Computed values

## interstitial O at the coincidence interface of B20 CoSi(001) with O-terminated α-quartz SiO2(0001), one solute per 1.54 nm² of interface, lattice-matched at 8:7 surface cells with a 0° twist, mismatch strain of 2.9% and 1.8% taken up by SiO2
r2SCAN meta-GGA results
remark: not checked against measurements; an idealized interface, with no sites tried inside the SiO2; the partner has distorted; may not be fully relaxed; the host has moments that may be an artifact; the interface was relaxed in a higher electronic state; the conductor would break within itself first; the fracture surfaces are metastable; the bare oxygen-rich face may have a lower form
energy to move a solute from an interstitial site in bulk CoSi to the CoSi fracture surface (negative if bound): -4.62 eV